Computed values

[DFT-PBEsol] tetragonal NbNiCu2 (space group P4mm): lowest optical phonon at the zone centre (negative if imaginary) = 148.1 cm⁻¹
[DFT-HSE06] tetragonal AuAg2Zn (space group P4/mmm), keeping the AuCu2Zn lattice: lowest optical phonon at the zone centre (negative if imaginary) = 127.1 cm⁻¹
[DFT-r2SCAN] hexagonal Ti2Sn (space group P6_3/mmc), under biaxial strain of +3% in the (0001) plane, other dimensions fixed: lowest optical phonon at the zone centre (negative if imaginary) = 88.73 cm⁻¹
[DFT-r2SCAN] rhombohedral CaCu4As2 (space group R-3m), shear strain of +4.5% between the [0001] and [1-100] directions: lowest optical phonon at the zone centre (negative if imaginary) = 62.67 cm⁻¹
[MACE-MPA-0 (machine-learned potential)] Au2AgZn (space group P4/mmm): lowest optical phonon at the zone centre (negative if imaginary) = 56.02 cm⁻¹
[DFT-r2SCAN] MoZnInF6 (space group P312): lowest optical phonon at the zone centre (negative if imaginary) = 52.95 cm⁻¹
[DFT-PBEsol] trigonal MgHg5Se4Te2 (space group P31m): lowest optical phonon at the zone centre (negative if imaginary) = 19.45 cm⁻¹, mean lattice thermal conductivity at 300 K = 0.482 W/(m K), lattice thermal conductivity across the c axis at 300 K = 0.454 W/(m K), mean lattice thermal conductivity at 300 K with a single isotope of each element = 0.482 W/(m K)
[r²SCAN+rVV10] trigonal Zr2Sn2PtS10 (space group P-3m1): lowest optical phonon at the zone centre (negative if imaginary) = 15.53 cm⁻¹
[DFT-HSE06] cubic Sr2ScNbO6 (space group Fm-3m), keeping the Ba2ScNbO6 lattice: lowest optical phonon at the zone centre (negative if imaginary) = -126.8 cm⁻¹
[MACE-MPA-0 (machine-learned potential)] tetragonal YMnIr2Al (space group I-4m2) (remark: not the ground state): lowest optical phonon at the zone centre (negative if imaginary) = 88.77 cm⁻¹
[DFT-r2SCAN] trigonal HfNbSi2C4 (space group P3m1), -2.25% (0001) biaxial strain: lowest optical phonon at the zone centre (negative if imaginary) = 34.46 cm⁻¹
[DFT-PBEsol] LuTaO4 (space group P2/c): lowest optical phonon at the zone centre (negative if imaginary) = 99.46 cm⁻¹